Computed values

When Li3Ag3Sn2 (Pmmm) is calculated with PBEsol, the density of states within about 0.4 eV of the Fermi level is 0.318 states/eV per atom.